DFT results

intermetallic La2Co5Zn5 (space group Pmmm, no. 47)
functional: DFT-r2SCAN
states at the Fermi level: 0.58 per eV per atom